First-principles data

compound & space group & theory & remark & result \\
\hline
In2AlAsSb2 & F222, #22 & DFT-r2SCAN & - & lattice constant a 3.125 Å; lattice constant b 7.884 Å; lattice constant c 24.01 Å; density 6.458 g/cm³; mean distance to the nearest neighbour 2.820 Å; shortest distance from In to its first shell of neighbours 2.839 Å \\
LiTaI6 & C2/m, #12 & HSE06+D3 & - & calculated smallest direct gap 1.561 eV \\
Mn6CoNi3 & P4mm, #99 & PBEsol+DMFT & - & calculated band gap 0.00 eV \\
InCuO & R-3m, #166 & MACE-MPA-0 (machine-learned potential) & doubtful: it relaxed to a cell whose proportions differ from the given one's by over 8% & shear modulus (Hill average) 6.34 GPa; Young's modulus (Hill average) 18.32 GPa; elastic constant C11 77.62 GPa; elastic constant C12 54.71 GPa; elastic constant C13 42.54 GPa; elastic constant C33 64.85 GPa \\